Computed values

I2Sr [P-3m1] was studied in derived from diffusion Monte Carlo on cohesion (with LDA's fixed nodes) and from the RPA on formation and cohesion (on r²SCAN's orbitals), where its RPA underbinding in the cohesive energy equals 0.20 eV per atom.